Simulation summary

- acetylacetone (enol) adsorbed on bare TiN(111), ending in Ti, coverage 1.08 per nm², intact: r²SCAN+rVV10 (remark: may include a change of the slab's magnetic state; the slab's magnetism is unchecked; the slab's magnetism is probably much exaggerated; at best metastable, as a reacted form is lower in r2SCAN+rVV10) slab deformation energy 0.29 eV, adsorbate deformation energy 5.97 eV, interaction energy between the distorted adsorbate and distorted surface -10.62 eV, dispersion component of the adsorption energy from the nonlocal correlation functional -0.66 eV
- dissociative electron attachment to gas-phase MoF₃(NH₂) yielding F⁻ and MoF₂(NH₂): ωB97M-V//ωB97X-D3(BJ) (remark: not checked against measurements) thermochemical onset at 0 K 1.24 eV
- gaseous MgCp(tBu): PBE0-D3(BJ) closest Mg-C separation between the central atom and its ligands 2.115 Å, longest Mg-C bond length, centre to ligand 2.323 Å, IAO atomic charge at the Mg centre 1.53 e, QTAIM atomic charge q(Mg) at the central atom 1.60 e
- Si₃₀C₁₀O₅₅H₃₀ model of organosilicate glass (SiCOH) with a methyl-to-silicon ratio of 1:3, reaction Si-O + NH3 → Si-NH2 + H-O of one molecule with one Si-O bond, at one 1.6 Å bond picked as typical, with the attacked Si bonded to 4 O, and the leaving O to 2 Si at an angle of 153° to the bond: PBE0-D3(BJ) on r²SCAN+rVV10 geometries (remark: not checked against measurements; the glass is a bond-switching model) energy of the molecular precursor state relative to the gas-phase molecule plus the empty glass 1.22 eV